RPBE at r²SCAN's lattice predicts that Al on Si's site next to a vacancy of O in Si2N2O in Cmc21 (charge +1, C1 symmetry) has an interatomic distance d_Al–N from the defect Al, averaged over 3 adjacent N atoms of 1.766 Å.